{"compound": "stepped W(110) surface with a single Ag adatom at a close-packed step", "method": "transition-state theory on r2SCAN+rVV10", "remark": "this method missed its lab check on barriers; the slab's magnetism may be an artefact", "per-path rate constant for adatom hopping on the terrace at 25 °C [s⁻¹]": 3.7e+08, "per-path rate constant for adatom hopping on the terrace at 100 °C [s⁻¹]": 1.8e+09, "per-path rate constant for adatom hopping on the terrace at 250 °C [s⁻¹]": 1.1e+10, "per-path rate constant for adatom hopping on the terrace at 400 °C [s⁻¹]": 2.9e+10}